{"compound": "α-PbO2-type TiO2 with 1 B for Ti and 1 F for O in 16 formula units", "system": "lowest arrangement found, stress-free, space group P1", "method": "r2SCAN+rVV10", "remark": "not checked against measurements; the α-PbO2-type cell's phonons weren't tested", "average length of the bonds to titanium [Å]": 1.937, "effective coordination number of Ti": 5.5, "average length of the bonds to boron [Å]": 1.387, "effective coordination number of B": 3}
{"compound": "(101)-oriented TiO2/ZrO2 superlattice in the rutile structure", "system": "2 and 2 cation planes in turn, stress-free, space group P21/c", "method": "r2SCAN+rVV10", "remark": "not checked against measurements", "average length of the bonds to titanium [Å]": 1.959, "minimum bond length around Ti [Å]": 1.882, "effective coordination number of Ti": 5.7, "maximum Ti displacement from the ideal position [Å]": 0.14, "average length of the bonds to zirconium [Å]": 2.089, "minimum bond length around Zr [Å]": 2.064}
{"compound": "anatase cell of 16 TiO2 units with 1 Bi and 1 Ta occupying Ti positions", "system": "lowest arrangement found, stress-free, space group P1", "method": "r2SCAN+rVV10", "remark": "not checked against measurements", "average length of the bonds to titanium [Å]": 1.942, "effective coordination number of Ti": 5.7, "average length of the bonds to bismuth [Å]": 2.249, "effective coordination number of Bi": 5.8, "average length of the bonds to tantalum [Å]": 1.979, "effective coordination number of Ta": 5.9}